formula & symmetry & theory & remark & energy relative to the P-4m2 structure [meV/atom] \\
\hline
wolframite-type scandium orthotantalate & - & MACE-MPA-0 (machine-learned potential) & - & -155.9 \\
HfTiO4 & Cmmm & r2SCAN meta-GGA & doubtful: it includes the strain energy of another functional's geometry & -80.84 \\
CdZnTe2 & I-42d & r2SCAN meta-GGA & - & -9.16 \\
GeZrO₄ & P2₁/c & DFT (PBEsol) & doubtful: it includes the strain energy of another functional's geometry & -146.9 \\
CdZnO2 & R-3m & DFT-LDA & - & 34.76 \\
Cd₂SeTe & R3m & DFT (PBE) & - & 3.56 \\
Hg₂SeTe & P3m1 & PET-OMat-S+D3(BJ) (machine-learned potential) & - & 6.74 \\
AlTaO₄ (aluminium tantalate) & P2/c & MACE-MPA-0 (machine-learned potential) & - & -185.7 \\
CdZnSe₂ & P3m1 & DFT-LDA & - & 14.12 \\
HfSnO4 & Cmmm & DFT (PBEsol) & doubtful: it includes the strain energy of another functional's geometry & -67.32 \\
HfZrS₄ & P2₁/c & DFT (PBEsol) & - & -99.82 \\
M-type lutetium orthotantalate & C2/c & DFT (PBEsol) & - & -163.6 \\
YNbO₄ (yttrium orthoniobate) & P4/nbm & SevenNet-0 (machine-learned potential) & - & -215.9 \\
Zn₂SeTe & R3m & DFT (PBEsol) & - & 4.47 \\
HfZrO₄ (hafnium zirconate) & P2₁/c & DFT (PBEsol) & - & 29.40 \\
M'-yttrium orthotantalate & P2/c & r2SCAN meta-GGA & doubtful: it includes the strain energy of another functional's geometry & -240.1 \\
orthorhombic bismuth orthoniobate & - & DFT (PBEsol) & - & -228.8 \\